Simulation summary

Calculations on a surface Ir atom (bonded to 9 Ir, and to S of the adsorbate; 1.1 Å below the adsorbate-free surface's top heavy atom) beside intact adsorbed BuSH on O-covered Ir(111) (0.25 ML, fcc sites, 2×2) (0.98 nm⁻² coverage) with r2SCAN ΔSCF on r2SCAN+rVV10 geometries (remark: its lab check passed, but had no case like this) yield an Ir 4f7/2 core-level binding energy relative to EF (calibrated against one experimental peak) of 60.49 eV, an Ir 4f7/2 relative binding energy (substrate line set to zero) of -0.32 eV, an Ir 4f7/2 initial-state shift vs. the substrate line of -0.48 eV and a final-state contribution to the Ir 4f7/2 core-level shift relative to the substrate peak of 0.16 eV.